Calculated properties

1. MgSc2Pd3 in P4/mmm, +3.6% uniaxial deformation along [110], cell otherwise fixed: DFT (r2SCAN) energy relative to the unstrained cell 12.12 meV/atom, uniaxial stress, positive in tension 5.921 GPa
2. Cu3Ni3Sn2 in Fmmm, +3% equibiaxial strain in (100): DFT (r2SCAN) (remark: doubtful) energy relative to the unstrained cell 7.883 meV/atom